ωB97M-V//ωB97X-D3(BJ) gives the gas-phase dissociation ZrCl4(NHMe2)⁺ (in loosely held pieces) → ZrCl3(NHMe2) + Cl⁺ (remark: not checked against measurements) a ΔE of dissociation at 0 K of 8.75 eV.
r²SCAN+rVV10 gives N2H4 adsorbed on hydroxylated wurtzite ZnO(10-10), with 3.0 terminal OH, 3.0 bridging OH and 3.0 H2O per nm² (coverage 0.75 per nm², intact) an energy cost of deforming the surface to its adsorbed geometry of 0.48 eV, an adsorbate preparation energy of 0.03 eV, an adsorbate-slab interaction energy, excluding deformation energies of -1.31 eV, an E$_{ads}$,nl (nonlocal dispersion part of the adsorption energy) of -0.19 eV, a ΔZPE of adsorption of 0.08 eV and a highest adsorbate harmonic frequency of 3554 1/cm.
PBE0-D3(BJ)/SMD//B3LYP-D4 predicts that the aqueous cleavage of the W-O bond of WO2(OH)-OWO2OH (a cluster model of WO3) by OH⁻ (no further explicit waters, etchant at 1 mol/L, hydrolysis) (remark: this method missed its lab check; the change with temperature is unreliable; the metal has fewer neighbors than in many solids, so may react far more easily than its film; the metal may hold too few waters; with so few waters the separated reactants lie too high, so the etchant seems too reactive; ωB97M-V's barriers on metals are below measured ones; forms with a further bridge, which can be much lower, were left out) has a log10 of the per-bond transition state theory rate in s⁻¹ at 80 °C in 1 M etchant of 9.3.
r²SCAN+rVV10 gives Ba/Mo co-doped tetragonal ZrO$_2$ (P42/nmc) with 6.25% Ba and 6.25% Mo on the cation sites (relaxed lattice parameters and positions (zero stress), one Zr$_{28}$Ba$_2$Mo$_2$O$_{64}$ SQS, no configurational averaging) (remark: not checked against measurements; the tetragonal cell is distorted, and is tetragonal only on average) a mean electronic dielectric constant of 5.13.